DFT (LDA) run on BrIPb (R3m, no. 160), 2D form, 2 layers thick finished: cleavage energy = 0.20 J m-2
PBE0@PBE run on BNbO4 (I41/amd, no. 141), (110)-oriented surface, 6.7 Å thin film finished: conduction band minimum below the vacuum level = 4.06 eV
vdW-DF run on Ba5Nb2O15Ta2 (P-3m1, no. 164) finished: hole effective mass (harmonic mean over directions) = 1.496 m₀
DFT-HSE06 run on NSc, (001)-oriented film, thickness of about 11 Å, with substitution of the outermost Sc by In finished: computed E_g = 1.10 eV